{"compound": "Pd₂CoFe", "space_group": "F-43m", "method": "PET-OMat-S (machine-learned potential)", "ΔHf [eV atom⁻¹]": 0.08}
{"compound": "CoFeSi₄", "space_group": "Imma", "method": "WC", "remark": "doubtful: it includes the strain energy of another functional's geometry", "ΔHf [eV atom⁻¹]": -0.43}
{"compound": "ordered W₀.₅Mo₀.₅O₃", "space_group": "P4/mmm", "method": "PBEsol", "ΔHf [eV atom⁻¹]": -2.04}
{"compound": "CdHgW2O8", "space_group": "P2", "method": "r²SCAN", "remark": "doubtful: it includes the strain energy of another functional's geometry", "ΔHf [eV atom⁻¹]": -1.85}
{"compound": "PTaO₄", "space_group": "Cmmm", "method": "PBE", "ΔHf [eV atom⁻¹]": -1.84}
{"compound": "Pb₂CGe", "space_group": "P-6m2", "method": "r²SCAN", "remark": "doubtful: it includes the strain energy of another functional's geometry", "ΔHf [eV atom⁻¹]": 1.56}
{"compound": "Mg2CdZnO4", "space_group": "P3m1", "system": "P3m1 order with 10% unlike pairs", "method": "PBEsol", "remark": "doubtful: it includes the strain energy of another functional's geometry", "ΔHf [eV atom⁻¹]": -1.92}
{"compound": "AlFeBi₂O₆", "space_group": "R3", "method": "BLYP", "remark": "doubtful: it includes the strain energy of another functional's geometry", "ΔHf [eV atom⁻¹]": -1.63}
{"compound": "K2TaNbO6", "space_group": "Amm2", "method": "r²SCAN", "ΔHf [eV atom⁻¹]": -2.89}
{"compound": "CoMgTe₂", "space_group": "P-4m2", "method": "r²SCAN", "remark": "not the ground state; doubtful: it includes the strain energy of another functional's geometry", "ΔHf [eV atom⁻¹]": -0.36}
{"compound": "Ge₃N₄", "space_group": "I-43d", "method": "r²SCAN", "ΔHf [eV atom⁻¹]": -0.11, "lab value": "Ge3N4 (phase not stated): formation enthalpy -68.2 kJ/mol (298 K)"}
{"compound": "ZrW₃O₈", "space_group": "P2/m", "method": "r²SCAN", "ΔHf [eV atom⁻¹]": -2.30}
{"compound": "InBNP", "space_group": "P3m1", "method": "PBEsol", "ΔHf [eV atom⁻¹]": -0.20}
{"compound": "Hg2Cd2SeTe3", "space_group": "Pmmm", "method": "PET-OMat-S (machine-learned potential)", "ΔHf [eV atom⁻¹]": -0.15}
{"compound": "YAlN2", "space_group": "P3m1", "method": "revPBE", "remark": "doubtful: it includes the strain energy of another functional's geometry", "ΔHf [eV atom⁻¹]": -1.11}
{"compound": "SnGe2N4", "space_group": "R3m", "method": "PET-OMAD-S (machine-learned potential)", "ΔHf [eV atom⁻¹]": -0.03}
{"compound": "Al₂ScGaO₆", "space_group": "Pmma", "system": "Pmma ordered phase, 67% dissimilar pairs", "method": "r²SCAN", "ΔHf [eV atom⁻¹]": -3.04}
{"compound": "Sn₅Na", "space_group": "P-42₁m", "method": "PBEsol+D3(BJ)", "remark": "doubtful: it includes the strain energy of another functional's geometry", "ΔHf [eV atom⁻¹]": -0.13}
{"compound": "TiRuPb₂O₆", "space_group": "I4/m", "method": "PBEsol", "ΔHf [eV atom⁻¹]": -1.74}
{"compound": "ordered Sc₀.₂₅Ga₀.₂₅Al₀.₅N", "space_group": "P3m1", "method": "LDA", "remark": "doubtful: it includes the strain energy of another functional's geometry", "ΔHf [eV atom⁻¹]": -1.54}
{"compound": "B₄Al₂P₅As", "space_group": "Pmm2", "method": "PBEsol", "ΔHf [eV atom⁻¹]": -0.22}
{"compound": "InLaSeTe", "space_group": "R3m", "method": "MACE-MPA-0 (machine-learned potential)", "ΔHf [eV atom⁻¹]": -1.24}
{"compound": "ordered CdS₀.₅Te₀.₂₅Se₀.₂₅", "space_group": "P4mm", "method": "rVV10", "ΔHf [eV atom⁻¹]": -0.47}
{"compound": "MgCdIn4Te8", "space_group": "F-43m", "method": "r²SCAN", "ΔHf [eV atom⁻¹]": -0.49}